Within r²SCAN+rVV10, the reaction CoCp(CO)2 → Co(C5H5)(CO)* + CO* (CoCp(CO)2 = dicarbonyl(cyclopentadienyl)cobalt) at a full inhibitor layer of bis(dimethylamino)dimethylsilane (bound by SiMe2(NMe2)2 → SiC6H17N2* + ½ H2; 1.9 per nm²), less one molecule per cell, on clean Ru(0001) (A = 1.57 nm² per cell) (remark: not checked against measurements) is found to have a ΔE, separated reactants → adsorbed products of -3.86 eV. An isolated [111] nanowire with a diameter of 1.33 nm, made of RhAl [Pm-3m, cubic] (54 atoms per unit cell, composition Al27Rh27, T = 300 K, transport along the wire axis, projected onto atomic spheres) was studied in r2SCAN, where its fraction of the ballistic conductance carried by undercoordinated atoms equals 76.0 %. vacancy-compensated Dy-doped Pca2₁ Hf0.5Zr0.5O2, Dy on 6.25% of cation sites and vacancies on 1.56% of O sites (unstressed, one Hf15Zr15Dy2O63 special quasi-random structure, single-domain, long axis labelled 1, positive 3 along the polarization relative to the fluorite parent phase) was studied in r²SCAN+rVV10 (remark: not checked against measurements), where its elastic stiffness coefficient c11 (Voigt notation) equals 374 GPa, its elastic stiffness coefficient c22 (Voigt notation) equals 383 GPa, its elastic stiffness coefficient c33 (Voigt notation) equals 377 GPa, its elastic stiffness coefficient c23 (Voigt notation) equals 126 GPa, its elastic stiffness coefficient c13 (Voigt notation) equals 116 GPa and its elastic stiffness coefficient c12 (Voigt notation) equals 150 GPa. The band of the scissor of SiH2 bonded to Cl and Ge (one mode per cell) at the reacting site after the step SiH2Cl2(g) → SiH2Cl* + Cl* (at the two atoms of one dimer (bare Si and bare Ge)) on Si(001)-(2×1) slab with the remaining surface sites passivated by hydrogen (in-plane cell area of 2.4 nm²) was studied in rev-vdW-DF2 (remark: not checked against measurements; the product may have lower forms), where its IR intensity per cell from the dynamic dipole normal to the surface equals 1.3 km/mol. the elementary step TaNI4* → TaNI3* + I* on the N-terminated (10-11) surface of ε-phase TaN was studied in harmonic transition-state theory on optB88-vdW//rev-vdW-DF2 (remark: the same calculation in rev-vdW-DF2 missed its lab check on barriers), where its log10(k1/s⁻¹), forward step, T = 200 °C equals 12.2, its log10(k1/s⁻¹), forward step, T = 300 °C equals 12.2, its log10(k1/s⁻¹), forward step, T = 400 °C equals 12.2 and its log10 of the reverse reaction rate per site in s⁻¹ at unit coverages and 300 °C equals 1.8. the gas-phase unimolecular decomposition of the SnF4 cation to SnF3 + F⁺ was studied in ωB97M-V//ωB97X-D3(BJ) (remark: not checked against measurements), where its E_diss at 0 K equals 7.91 eV. Si randomly substituted for Mo in Mo [Im-3m, cubic] (c = 6.0/100 per lattice site) was studied in PBEsol, where its root mean square deviation (RMSD) of atomic positions from the lattice sites equals 0.03 angstrom and its largest principal strain against the perfect crystal at equal volume (in any cell, uncertain by up to 2 points) equals 0.1 %. Li substituting for Au at an intrinsic stacking fault (ISF) on (111) in Au [Fm-3m, cubic] was studied in PBEsol on rescaled r²SCAN geometries (VASP) (remark: not checked against measurements), where its ΔE_seg (site adjacent to the fault plane, nearest position, negative = segregation favored) equals 0.026 eV and its segregation energy at the lowest-energy site near the fault (negative = bound) equals 0.006 eV. gas-phase formation of the bare Ru⁺ ion via e⁻ + Ru(N2) → Ru⁺ + N2 + 2e⁻ was studied in B2GP-PLYP-D3(BJ)//ωB97X-D3(BJ) (remark: not checked against measurements; an atom's spin-orbit lowering may be too small), where its 0 K thermochemical threshold energy equals 7.88 eV. Within scalar-relativistic r²SCAN, the cesium–rhenium neutral-atom pair in isolation (lowest-lying state found, measured from the free-atom dissociation limit) (remark: not checked against measurements) is found to have a pair interaction energy at an interatomic distance of 0.4 Å of 8702.1 eV, a pair interaction energy at an interatomic distance of 0.45 Å of 6031.3 eV, a pair interaction energy at an interatomic distance of 0.5 Å of 4331.1 eV, a pair interaction energy at an interatomic distance of 0.6 Å of 2398.3 eV, a pair interaction energy at an interatomic distance of 0.7 Å of 1382.8 eV and a pair interaction energy at an interatomic distance of 0.8 Å of 822.0 eV. An indium dopant on a silicon site (In_{Si}) in Si2CN4 [Aea2, orthorhombic] was studied in HSE06 (remark: the carriers may be the host's own; a charge may not be stable; a further charge may be stable; not checked against measurements), where its lower limit of the stable charge states equals -3 e. Within optB88-vdW//rev-vdW-DF2, CH3CH(CH3)NC(CH2)NCH(CH3)CH3 adsorbed on Si-terminated NiSi2(111) (remark: the same calculation in rev-vdW-DF2 missed its lab check) is found to have an energy of formation from CH4(g), NH3(g) and H2(g) of 5.53 eV.